Simulation summary

1. Ni3O(OH)4 (space group P-3m1), start: r²SCAN: spin-polarised G0W0@r2SCAN E(lowest empty d) − E_CBM (G0W0, r2SCAN starting point) 1.00 eV
2. CaCrTeO6 (space group P-31c), start: r²SCAN: spin-polarised G0W0@r2SCAN E(lowest empty d) − E_CBM (G0W0, r2SCAN starting point) 0.00 eV